Computed values

Formula & Symmetry & Theory & Energy relative to the P21/c structure [meV/atom] \\
\hline
rutile HfO2 & P42/mnm & SevenNet-l3i5 (machine-learned potential) & 21.41 \\